Simulation summary

formula	space group	system	theory	remark	result	measured
Li2MnNbO4	Imma, no. 74	+0.75% biaxial strain in the (010) plane	MACE-MPA-0 (machine-learned potential)	-	volume per atom 11 Å³ per atom	-
C5Si3W2	I-4m2, no. 119	-1% biaxial strain in the (001) plane	PET-OMAD-S (machine-learned potential)	-	volume per atom 11 Å³ per atom	-
B2InN3	Cmc21, no. 36	+1.5% biaxial strain in the (100) plane	DFT (PBEsol)	-	a-axis length 2.764 Å; lattice parameter b 16.40 Å; lattice parameter c 4.490 Å; density 5.824 g/cm³; mean nearest-neighbour distance 1.685 Å; shortest In–neighbor distance in the first coordination shell 2.142 Å	-
MgNiO2	P3m1, no. 156	-	AM05	doubtful: it includes the strain energy of another functional's geometry	formation energy -1.6 eV atom⁻¹	-
BiLaO6Pb2	P4/mmm, no. 123	-	PW91	doubtful: it includes the strain energy of another functional's geometry	formation energy -1.3 eV atom⁻¹	-
rock-salt AgCl	Fm-3m, no. 225	+2% biaxial strain in the (001) plane	r²SCAN+D3(BJ)	-	strain energy per atom 3.244 meV atom⁻¹; avg. in-plane stress (+ = tension) 1.272 GPa	-
AlCrMn2N	P4/mmm, no. 123	-	DFT (PBE)	-	total magnetic moment per atom 0.5 μB/atom	-
anatase O2Ti	-	-3% biaxial strain in the (100) plane	r2SCAN meta-GGA	-	orientationally averaged effective hole mass (harmonic average) 1.426 m0; strain energy per atom 22.69 meV atom⁻¹; avg. in-plane stress (+ = tension) -11.50 GPa	unstrained O2Ti (anatase, I41/amd): hole mass = 0.8 m_e (298 K)
CoPt2Ni	Pmmm	-4.5% biaxial strain in the (001) plane	EAM (force field)	-	volume per atom 12 Å³ per atom	-
Fe6NiPt	P4/mmm, no. 123	+1.5% uniaxial strain along [110], other dimensions held	DFT (PBEsol)	-	mean nearest-neighbour distance 2.480 Å; shortest Ni–neighbor distance in the first coordination shell 2.456 Å; distance from Ni to its farthest first-shell neighbor 2.456 Å	-
Cd2I3Cl	R-3m	+1.6% biaxial strain in the (0001) plane, other dimensions held	HSE06@PBE	-	computed bandgap 2.8 eV	-
CuPt-ordered AsGa2P	R3m, no. 160	-0.75% biaxial strain in the (11-20) plane	PET-OMat-S (machine-learned potential)	-	strain energy per atom 1.095 meV atom⁻¹; avg. in-plane stress (+ = tension) -1.079 GPa	-
GaMn3N	Pm-3m, no. 221	-	DFT (PBE)	doubtful: it includes the strain energy of another functional's geometry	formation energy -0.2 eV atom⁻¹	-
Hf2KO6Sc	P4/mmm, no. 123	-	r2SCAN meta-GGA	-	density 6.795 g/cm³; mean nearest-neighbour distance 2.166 Å; a-axis length 4.022 Å; lattice parameter c 8.114 Å; average of the 12 shortest interatomic distances from the Sc site 2.686 Å	-
SnGe2Te3	I4/mmm	at 1.5 GPa	DFT (PBEsol)	-	volume per atom 27 Å³ per atom	-
CuF4Sb	Cmmm, no. 65	at 8 GPa	DFT (PBEsol)	-	volume per atom 13 Å³ per atom	-
Ba2O7SrV2	I4/mmm, no. 139	-	r2SCAN meta-GGA	-	largest local spin magnetic moment μ_spin 0.930 μ_B	-
Al2Ni3Pt3	Pmmm, no. 47	+2.4% biaxial strain in the (001) plane	DFT-LDA	-	computed bandgap 0.0 eV	-
BaO6SrZr2	P4/mmm, no. 123	P4/mmm order with 33% unlike pairs	DFT (PBE)	doubtful: it includes the strain energy of another functional's geometry	configurational energy (Fm-3m ordering taken as zero) -3.521 meV atom⁻¹	-
CdPt3	Pm-3m, no. 221	-	PET-OMAD-S (machine-learned potential)	-	polycrystalline longitudinal sound velocity 3.843 km s⁻¹; transverse sound velocity v_t of the polycrystalline aggregate 1.762 km s⁻¹; elastic Debye temperature θ_D 236.0 K	-
C2Na2Pt	P-3m1, no. 164	-	HSEsol	-	computed E_g^dir 0.855 eV	-
Co3Pd2PtSi3	Amm2, no. 38	-	revTPSS	doubtful: it includes the strain energy of another functional's geometry	formation energy -0.6 eV atom⁻¹	-
HfS4Zr	P-3m1, no. 164	-	PET-OMat-S+D3(BJ) (machine-learned potential)	-	volume per atom 22 Å³ per atom	-
PbSi3Sn6	Cm, no. 8	-	PBEsol+D3(BJ)	-	density of states N(E) averaged over approximately E_F ± 0.2 eV 0.045 states/eV per atom	-